DFT results

crystal & space group & system & method & remark & result \\
\hline
gas-phase reaction PdCp(allyl) + H2O → PdCp(OH) + propene & - & - & transition-state theory on r2SCAN-D4//PBE0-D3(BJ) & not checked against measurements; the saddle lies below the separated products; a ground state's spin is unsure; the products need a change of spin; the barrier from the reactants' complex may be much higher & log10 of the pseudo-first-order rate coefficient (s⁻¹) at 200 °C under 100 Pa of the co-reactant -6.3; log10 of the pseudo-first-order rate coefficient (s⁻¹) at 300 °C under 100 Pa of the co-reactant -4.7; log10 of the pseudo-first-order rate coefficient (s⁻¹) at 400 °C under 100 Pa of the co-reactant -3.6 \\
reaction Sc(MeCp)3(g) + 3/2 [AlI3]2(g) + 3 H2(g) → Al3Sc(s) + 3 cyclo[C(CH2)CHCHCHCH](g) + 9 HI(g) & - & - & ωB97M(2) with measured sublimation enthalpies and rev-vdW-DF2's formation energy of the solid & the same calculation in ωB97M-V missed its lab check & reaction enthalpy at 298 K 15.69 eV \\
GaP & F-43m & Mn on Ga's site at the intrinsic stacking fault on (111), charge -1 & r2SCAN (VASP) & not checked against measurements; uncertain by about 0.005 eV from the potential step across the fault & dopant segregation energy at the site closest to the fault plane, taken from the side of the polar fault with the lower dopant energy, negative values meaning segregation is favored -0.026 eV \\
gas-phase dissociation TiCl2(OEt)⁺ → TiCl(OEt) + Cl⁺ & - & - & ωB97M-V//ωB97X-D3(BJ) & not checked against measurements & dissociation energy D_0 9.46 eV \\
gas-phase dissociation MoCp(CO) → MoCp + CO & - & - & B2GP-PLYP-D3(BJ)//ωB97X-D3(BJ) & not checked against measurements; a ground state's spin is unsure; spin-contaminated & bond cleavage energy at 0 K 2.52 eV \\
amorphous InGaZnO$_{4}$ with a surface OH concentration of 6.9 per nm² & - & reaction O-H* + O-Hf(NEtMe)3* → (O)2Hf(NEtMe)2* + HNEtMe (later ligand exchange; following O-H* + Hf(NEtMe)4 → O-Hf(NEtMe)3* + HNEtMe; the grafted Hf is bonded to two O of the surface), 1.16 nm² cell & RPBE//r2SCAN+rVV10 & not checked against measurements; may be largely strain; one patch of a glass that a learned potential made & ΔE$_{r}$ to the adsorbed product state, prior to desorption 0.77 eV \\
Os & P6$_{3}$/mmc & Mg substituting for Os at the I2 intrinsic stacking fault on (0001) & RPBE on r2SCAN geometries & not checked against measurements; the reference site may not be converged & ΔE$_{seg}$ (site adjacent to the fault plane, nearest position, negative = segregation favored) -0.641 eV \\
Cr–Ta pair (neutral atoms, isolated) & - & lowest electronic state found & scalar-relativistic r2SCAN & - & HOMO energy at 1.3 Å -3.35 eV; HOMO energy at 1.4 Å -3.60 eV; HOMO energy at 1.5 Å -3.65 eV; HOMO energy at 1.6 Å -4.04 eV; HOMO energy at 1.8 Å -3.86 eV; HOMO energy at 2 Å -3.71 eV \\
gas-phase ion-pair formation e⁻ + AlMe2(acac) → AlMe(acac)⁺ + CH3⁻ + e⁻ & - & acac: acetylacetonato & B2GP-PLYP-D3(BJ)//ωB97X-D3(BJ) & not checked against measurements & 0 K thermochemical threshold energy 8.59 eV \\
interface model 3 of SiO$_{2}$ on Si(001) & - & Si dangling bond (backed by three Si, a centre of the Pb family) near the interface, 0.9 Å into the Si from interface 1, total charge 0, reaction: Si• + H2 → Si-H + H & RPBE & one path at one site in one model; the released atom ends up bonded, not free; the same calculation in HSE06 missed its lab check & E$_{IS}$ relative to neutral DB + H$_{2}$(g) 0.31 eV; transition-state energy relative to the isolated neutral dangling bond and gas-phase H$_{2}$ 1.59 eV; final-state energy relative to the isolated neutral dangling bond and gas-phase H$_{2}$ 0.81 eV; ΔE(∞), reactants and products each at infinite separation 1.31 eV \\
surface reaction Al(N(CH$_{3}$)$_{2}$)2Cl(ads) → Al(N(CH$_{3}$)$_{2}$)Cl(ads) + N(CH$_{3}$)$_{2}$(ads) on Al$_{3}$Ta(110) with Al termination & - & - & optB88-vdW//rev-vdW-DF2 & this method puts whole depositions too far uphill & ΔE of reaction with adsorbates at infinite separation 0.43 eV \\
OSG (SiCOH) with a Si-CH$_{2}$-Si to Si-O-Si ratio of 1:3 (Si$_{32}$C$_{16}$O$_{48}$H$_{32}$ cell) & - & reaction Si-C + H2O → Si-OH + H-C of one molecule with one Si-C bond, at one 1.86 Å bond picked for a low transition state, with the attacked Si bonded to 3 O and 1 C, and the leaving C to 2 H and 2 Si at angles of 110°, 110° and 112° to the bond & r2SCAN+rVV10 & the glass is a bond-switching model & ZPE correction to the energy of the unreacted molecule next to the bond (relative to the free gas and bare glass) 0.06 eV; zero-point energy correction to the transition-state energy relative to the free gas and the empty glass -0.03 eV; ZPE correction to the reaction energy (from the gas-phase molecule and pristine glass) 0.11 eV \\